Calculated properties

NO + bare TiN(111) (Ti-terminated) system, non-dissociative adsorption, θ = 1.08 nm⁻²; vdW-DF2 (remark: the program warned about an electronic state); shortest N-Ti bond length between adsorbate and surface 1.95 Å